r²SCAN gives a defect pair of Si at the Hf position and a Hf-site vacancy in polar orthorhombic hafnium oxide (Pca21) (remark: the host may rearrange around Si_Hf–v_Hf(0); the host may rearrange around Si_Hf–v_Hf(-2)) a transition level above valence band (0/-2) of 0.94 eV.
r²SCAN gives a defect pair of Cd at the Ga position and Ge at the Ga position in gallium nitride (GaN) a transition level above valence band (+1/0) of -0.09 eV.
r²SCAN predicts that a defect pair of Si at the Hf position and Si at the Hf position in ordered Hf0.5Zr0.5O2 (Pc) (chemically ordered alloy) has a transition level above valence band (+1/0) of 0.50 eV.
r2SCAN with HSE06 band edges predicts that Mg at the Bi position in alpha-bismuth oxide (4e Wyckoff site, (x, y, z) = (0.02, 0.18, 0.36)) (remark: further charges may be stable) has a transition level above valence band (+1/-1) of 0.60 eV and a transition level below conduction band (+1/-1) of 2.77 eV.